Calculated properties

| Compound | System | Method | Remark | Molecular adsorption energy (negative if bound) [eV] |
|---|---|---|---|---|
| amorphous HfO2 with 6.7 OH per nm² | MoO2Cl2 adsorbed on a full inhibitor layer of bis(dimethylamino)dimethylsilane (bound by SiMe2(NMe2)2 + H* → SiC4H12N* + C2H7N; 1.7 per nm²), 1.19 nm² cell | optB88-vdW//r2SCAN+rVV10 | not checked against measurements; includes a rearrangement of the surface; one patch of a glass that a learned potential made | -1.65 |